Computed values

Formula, Space group, Functional, Lattice constant a [Å], Lattice constant c [Å]
Zr14VNi12Al3, P4/m, PBEsol, 7.081, 9.782